Simulation summary

Within HSE06 hybrid DFT, SrPt₂Ge [P6₃/mmc] (remark: doubtful: it includes the strain energy of another functional's geometry) is found to have an energy of formation of -0.8 eV/atom.